According to DFT-r2SCAN, SnZn4Se5 [Imm2] has a theoretical bandgap of 1.09 eV. According to B3PW91, SnSi<sub>7</sub> [Amm2] has a theoretical bandgap of 1.29 eV.